Simulation summary

Ru(0001) with one fcc-bound H atom per top-layer Ru atom, surface Ru atom (bonded to 2 H and 9 Ru; level with the adsorbate-free surface's top heavy atom; one of 2 alike) beside reacted 3-hexyne (turned into C6H11 (with H from the slab, on H and Ru)), adsorption density 0.99 nm⁻² by r2SCAN+rVV10 (remark: other products may be lower) → shortest bond length Ru-H 1.89 Å, longest bond length Ru-H 1.91 Å, shortest bond length Ru-Ru 2.58 Å, longest bond length Ru-Ru 2.72 Å